Computed values

DFT-HSE06 predicts that Sc$_3$FeIn$_3$Ge$_2$(10$\bar{1}$0) (P$\bar{6}$2m) (t$_{film}$ = 6.1 Å) has a calculated band gap E$_g$ of 0.00 eV.

DFT-r2SCAN predicts that a neutral Zr vacancy defect ($\mathrm{v_{Zr}}$) (site 2 of 3) in Zr$_3$Nb$_2$CN$_4$ (Cm) (supercell size: 30 atoms) has an average outward breathing displacement of the defect's nearest neighbours of 0.079 Å and a maximum change in position of a host atom of 0.216 Å.